At the BEEF-vdW level, BaCuO2 (P4/nmm) shows a total magnetic moment per atom of 0.1 μ_B/atom.

At the DFT (r2SCAN) level, Fe6InSb (P4/mmm) (under biaxial strain of +1.2% in the (001) plane) shows an average DOS within approximately ±0.2 eV of the Fermi level of 0.409 states/eV per atom, a spin polarisation in the vicinity of the Fermi level of -21.34 %, a largest local magnetic moment (spin contribution) of 2.855 μB, an orbital magnetic moment of the most magnetic element of 0.057 μB, an elastic strain energy of 1.955 meV per atom and a half-trace of the in-plane stress tensor (compression negative) of 1.661 GPa.

According to rSCAN, TaCo4Ga3 (I4/mmm) has a total magnetic moment per atom of 0.3 μ_B/atom.

At the DFT-PBEsol level, Mn2Fe5Co (P3m1) shows an average DOS within approximately ±0.2 eV of the Fermi level of 1.249 states/eV per atom.

At the DFT (r2SCAN) level, Mg4Sc2N (I4/mmm) shows a C33 of 81.24 GPa, a C44 of 41.66 GPa, a Poisson's ratio (Hill) of 0.231, a polycrystalline longitudinal elastic wave velocity vl of 6.935 km/s, a transverse sound velocity vt of the polycrystalline aggregate of 4.102 km/s and a Debye temperature from elastic constants of 491.6 K.

At the PET-OMat-S (machine-learned potential) level, Zn6NPBi2 (Fm-3m) (remark: without LO-TO splitting) shows an ω_max(Γ) of 308 cm⁻¹.

At the HISS level, Nb6Cr5Ni (Immm) (in the Nb6Mo5Ni lattice) shows an average DOS within approximately ±0.4 eV of the Fermi level of 0.640 states/eV per atom.

According to hybrid DFT (HSE06), Ba5Hf4S13 (I4/mmm) has a calculated lowest direct bandgap of 1.750 eV.